Task: estimate the HSE06 result for BiS (Cm).
Answer: theoretical band gap Eg 0.00 eV

Q: What does r²SCAN+rVV10 give for Hg₂NbCl₅ (I4mm)?
A: The magnitude of the Nb spin magnetic moment with spin-orbit coupling is 0.25 μB.

Task: estimate the r2SCAN result for GdURu₂ (P4/mmm).
Answer: intensity reflection coefficient at 450 nm 56 %, intensity reflection coefficient at 550 nm 53 %, intensity reflection coefficient at 633 nm 55 % and intensity reflection coefficient at 650 nm 55 %

Q: What does r²SCAN+U+rVV10 give for FeI₂Cl₂ (Cmmm)?
A: The heat of formation is -0.59 eV atom⁻¹.

Task: estimate the r2SCAN result for La4AuGa3 (Pmm2).
Answer: intensity reflection coefficient at 450 nm 54 %, intensity reflection coefficient at 550 nm 56 %, intensity reflection coefficient at 633 nm 55 % and intensity reflection coefficient at 650 nm 55 %

Q: What does r²SCAN+rVV10 give for TaAsO4 (C2/m)?
A: The average Bader volume per Ta atom is 8.8 Å^3, the average Bader volume per As atom is 19.3 Å^3 and the average Bader volume per O atom is 13.5 Å^3.

Q: What does r2SCAN give for Sn₃(AsO₄)F₃ (R3)?
A: The volume is 18.4 Å³/atom.

Q: What does r2SCAN give for Zr3CoSi3 (C2/m) (remark: metallic, and in good metals electrons carry most of the heat)?
A: The B/G is 1.52, the longitudinal sound velocity vL is 6.99 km s⁻¹, the transverse sound velocity is 4.14 km s⁻¹, the mean sound velocity vm is 4.58 km s⁻¹, the Debye temperature θD is 536 K and the minimum lattice thermal conductivity is 1.3 W/m-K.